Computed values

crystal  symmetry  functional  remark  formation enthalpy [eV/atom]
ordered Ga0.25Al0.75As0.25Sb0.75  P3m1, no. 156  PET-OMat-S (machine-learned potential)  -  -0.17
K4Au2PBi  Amm2, no. 38  LAK  doubtful: it includes the strain energy of another functional's geometry  -0.58
InSH  Pm, no. 6  PET-OMat-S (machine-learned potential)  doubtful: it includes the strain energy of another functional's geometry  -0.37
ordered Sn0.375Ge0.625Se  P1, no. 1  r2SCAN  doubtful: it includes the strain energy of another functional's geometry  -0.29
GaNiAu4  Cmmm, no. 65  r2SCAN+rVV10  -  -0.06
Au12Mn3Sc  P4/mmm, no. 123  PBEsol  not the ground state  -0.11
RuPdSi4  R-3m  RPA@r2SCAN  -  -0.18
YCuO3  Pbcm  LAK  doubtful: it includes the strain energy of another functional's geometry  -2.41
Sr2AgBi  Pm-3m  WC  doubtful: it includes the strain energy of another functional's geometry  -0.63
RbKZnS  F-43m  r2SCAN  -  -0.59
GaAlZr6P  P-6, no. 174  HSE06  -  -0.76
Co3Mn  P63/mmc, no. 194  PET-OMat-S (machine-learned potential)  doubtful: it relaxed to a cell whose proportions differ from the given one's by over 8%  0.02
Nb2Ta6Zr  P-3m1, no. 164  PET-OMat-S (machine-learned potential)  -  0.05
ZnCa4O5  I4, no. 79  AM05  doubtful: it includes the strain energy of another functional's geometry  -2.69
SnPb3Se4  I-42m, no. 121  r2SCAN  -  -0.39
GaHgZr2  P4/mmm, no. 123  HSE06  doubtful: it includes the strain energy of another functional's geometry  -0.45